Simulation summary

the gas-phase protolysis Nb(CH3)3Cl2 + N2H4 → Nb(NH2NH)(CH3)3Cl + HCl / r2SCAN-D4//ωB97X-D3(BJ) (remark: the same calculation in ωB97M-V missed its lab check on transition metals' reaction enthalpies) / enthalpy change from reactants to products at 298 K: 10.0 kJ/mol
the gas-phase protolysis Ta(CH3O)Cl4 + CH3OH → Ta(CH3O)2Cl3 + HCl / PBE0-D3(BJ)//ωB97X-D3(BJ) (remark: the same calculation in ωB97M-V missed its lab check on transition metals' reaction enthalpies) / enthalpy change from reactants to products at 298 K: -22.2 kJ/mol